Computed values

formula & space group & theory & result \\
\hline
C₃H₅CuN₄S & P2₁/c, no. 14 & r2SCAN+rVV10 & electrons per atom (filled shells, Cu 3d) 9.7; band centre from the valence band top (filled shells, Cu 3d) -1.04 eV; electrons per atom (filled shells, C 2p) 2.7; band centre from the valence band top (filled shells, C 2p) -5.88 eV; electrons per atom (filled shells, N 2p) 3.0; band centre from the valence band top (filled shells, N 2p) -5.33 eV \\
Pd4CuAu4 & I4/mmm & r2SCAN meta-GGA & states at Fermi level with spin-orbit coupling 0.52 per eV per atom \\
C14 Laves phase YbCd₂ & - & r2SCAN meta-GGA & permittivity at 633 nm (ε1) -14; permittivity at 633 nm (ε2) 14 \\
silver iron oxide Ag₂FeO₄ & Fddd, no. 70 & r2SCAN+U & site moments (Ag) -0.15 μB; site moments (Fe) 3.61 μB; site moments (O) 0.04 μB \\
copper zinc selenide CuZnSe₂ & P3m1, no. 156 & r2SCAN meta-GGA & calculated band gap 0.00 eV \\
lanthanum nickel palladium germanide La₂NiPd₃Ge₄ & P-4m2, no. 115 & r2SCAN meta-GGA & absorption of a small sphere in water (400 to 700 nm) 23 μm²/μm³; absorption of a small sphere in water (700 to 1350 nm) 7.0 μm²/μm³ \\
Co-Pt compound Co₃Pt & Pmmn, no. 59 & r2SCAN meta-GGA & site moments (Pt) 0.38 μB \\
Y-Rh-Cu-Sn compound YRh₄CuSn₂ & R-3m, no. 166 & r2SCAN meta-GGA & mean Bader basin volume (Y) 13.2 Å³; mean Bader basin volume (Rh) 18.3 Å³; mean Bader basin volume (Cu) 11.5 Å³; mean Bader basin volume (Sn) 16.6 Å³ \\